Calculated properties

the reaction Mo((CH3)3CN)2(N(CH3)2)2* → Mo((CH3)3CN)2(CH3NCH2)(N(CH3)2)* + H* on Mo(110) precovered with 1.1 (CH3)3CN per nm², 1.75 nm² cell / optB88-vdW//rev-vdW-DF2 (remark: the same calculation in rev-vdW-DF2 missed its lab check on clean surfaces' barriers) / energy of the transition state relative to the gas-phase reactant -3.90 eV / energy of the transition state less that on the clean surface, both relative to the gas 0.30 eV
reaction chd* → cyclo[CH2CHCHCHCHCH]* + H* on Ru(0001) precovered with 9.8 O per nm², 1.02 nm² cell, chd: 1,3-cyclohexadiene / r2SCAN+rVV10//rev-vdW-DF2 (remark: the same calculation in rev-vdW-DF2 missed its lab check on clean surfaces' barriers; any barrier to entering the layer is left out) / energy of the transition state relative to the gas-phase reactant -1.67 eV